Simulation summary

With PBE, we obtain for Sc2AgSbTe2 (P3m1, no. 156) a net magnetic moment of 0.00 μB/atom.
With r2SCAN, we obtain for InW2C (P63/mmc, no. 194) a net magnetic moment of 0.00 μB/atom.
With r2SCAN, we obtain for CdBiF6 (P42/m, no. 84) a net magnetic moment of 0.00 μB/atom.
Calculations on Ni2ReTa2 (I4/mmm, no. 139) with r2SCAN yield a net magnetic moment of 0.00 μB/atom.
With optB86b-vdW, we obtain for LiCsCl2 (P4/nmm, no. 129) a net magnetic moment of 0.00 μB/atom.
With r2SCAN+U, we obtain for Ga2Fe3Li5O10 (Pm, no. 6) a net magnetic moment of 0.00 μB/atom.
With r2SCAN+rVV10, we obtain for stannous oxide (Pbca, no. 61) a net magnetic moment of 0.00 μB/atom.
Calculations on Cr4Fe2TeS7 (R3m, no. 160) with r2SCAN yield a net magnetic moment of 0.29 μB/atom.